r2SCAN+rVV10 with HSE06 band edges predicts that a vacant potassium site in monoclinic K₂AgAs₃Se₆ (P2₁/c) (Wyckoff position 4e at (0.08, 0.12, 0.24)) has a unpaired electrons (charge 0) of 1 and a unpaired electrons (charge -1) of 0.00. r2SCAN with HSE06 band edges predicts that K3Cd2SbO6 (C2/m) has a p type limit above valence band of 0.54 eV and a n type limit below conduction band of -0.10 eV. r2SCAN meta-GGA predicts that the (100) face of orthorhombic Sc₅In₂Te₂ (Cmce) (Te-terminated, with 2 Sc beneath) has a surface energy of 0.52 J/m2. r2SCAN+rVV10 gives the (001) surface of Y6PdTe2 (Pnma) (ending in Te over Y and Y) a tensile surface stress averaged over directions of 0.9 N/m.